compound & system & method & zero-point correction to the activation barrier (from the adsorbed state) [eV] & zero-point correction to the transition-state energy (relative to the separated reactants) [eV] & zero-point correction to the adsorption energy before reaction [eV] & zero-point correction to the reaction energy (from the separated reactants to the product) [eV] \\
\hline
silicon (100) surface in the 2×1 reconstruction with one hydrogen atom at each end of every dimer & etch step (*Si)2(*SiH)SiBr + HF(g) → (*Si)2SiBrF + *SiH2 (HF breaking the Si-Si dimer bond), 1.18 nm² cell & r²SCAN+rVV10 & -0.13 & -0.08 & 0.05 & 0.04 \\